Compound, Symmetry, Case, measured, Theory, Result
PdNi₃Ge₂Si₂, Pm, +2.4% isotropic strain within the (100) plane, -, DFT-PBEsol, unit-cell parameter a 5.217 Å; b 3.491 Å; c lattice constant 5.953 Å; volumetric mass density 7.412 g/cc; average distance from each atom to its closest neighbor 2.338 Å; minimum distance from Si to its nearest neighbors 2.301 Å
HgS, P6₃mc, under uniaxial strain of +1% in the [11-20] direction, unstrained HgS (phase not stated): density 7.73 g/cm³, DFT-PBEsol, unit-cell parameter a 4.155 Å; c lattice constant 33.89 Å; volumetric mass density 7.565 g/cc; average distance from each atom to its closest neighbor 2.549 Å; minimum distance from Hg to its nearest neighbors 2.548 Å; longest Hg bond length in the first coordination shell 2.555 Å
TiW2MoS8, P3m1, +3% uniaxial strain along [11-20], -, PBE+D3(BJ), unit-cell parameter a 3.188 Å; c lattice constant 23.90 Å; volumetric mass density 5.954 g/cc; average distance from each atom to its closest neighbor 2.400 Å; minimum distance from W to its nearest neighbors 2.403 Å; longest W bond length in the first coordination shell 2.429 Å
IrCoNiSi₆, I4mm, -3% isotropic strain within the (001) plane, -, DFT-PBE, unit-cell parameter a 3.753 Å; c lattice constant 17.47 Å; volumetric mass density 6.454 g/cc; average distance from each atom to its closest neighbor 2.338 Å; minimum distance from Co to its nearest neighbors 2.300 Å; longest Co bond length in the first coordination shell 2.331 Å
CuCl₂, Pnnm, -1% isotropic strain within the (010) plane, unstrained CuCl2 (phase not stated): density 3.4 g/cm³ (monoclinic), rev-vdW-DF2, unit-cell parameter a 3.785 Å; b 10.90 Å; c lattice constant 3.250 Å; volumetric mass density 3.328 g/cc; average distance from each atom to its closest neighbor 2.262 Å; minimum distance from Cu to its nearest neighbors 2.262 Å
wurtzite MgSe, P63mc, +3% biaxial strain in the (11-20) plane, "unstrained MgSe (cubic): density 4.2 g/cm³; unstrained MgSe (hexagonal, P63mc): a = 4.145, c = 6.723 Å", DFT-PBEsol, unit-cell parameter a 4.285 Å; c lattice constant 6.985 Å; volumetric mass density 3.184 g/cc; average distance from each atom to its closest neighbor 2.587 Å; minimum distance from Se to its nearest neighbors 2.587 Å; longest Se bond length in the first coordination shell 2.612 Å
Sr2RhO4, I4/mmm, at 10 GPa, "Sr2RhO4 (K2MgF4 type, I4/mmm) at ambient pressure: a = 3.85, c = 12.9 Å", DFT-PBEsol, unit-cell parameter a 3.796 Å; c lattice constant 12.27 Å; volumetric mass density 6.424 g/cc; average distance from each atom to its closest neighbor 2.056 Å; minimum distance from Sr to its nearest neighbors 2.339 Å; longest Sr bond length in the first coordination shell 2.693 Å
Ba₂LaTaO₆, C2/m, -, -, DFT-PBEsol, unit-cell parameter a 10.47 Å; b 6.060 Å; c lattice constant 6.148 Å; volumetric mass density 7.180 g/cc; average distance from each atom to its closest neighbor 2.176 Å; lattice parameter β (conventional cell) 125.1 degrees